Computed values

Sr2Ir2CuSi3 (Amm2, no. 38), O_i[0] center, 32-atom cell, from the pure elements | r²SCAN | formation energy -3.5 eV
AgCu2AsSe4 (Fmm2, no. 42) | HSE06 | theoretical band gap 0.5 eV